Simulation summary

According to r2SCAN+U+rVV10, the indium chromium fluoride InCrF3 [P-1] has an average Bader charge of In of 0.78 e, an average Bader charge of Cr of 1.58 e and an average Bader charge of F of -0.79 e.

According to r²SCAN, intermetallic Mg3Au2In [P4/mmm] has an average Bader charge of Mg of 1.59 e, an average Bader charge of Au of -1.83 e and an average Bader charge of In of -1.09 e.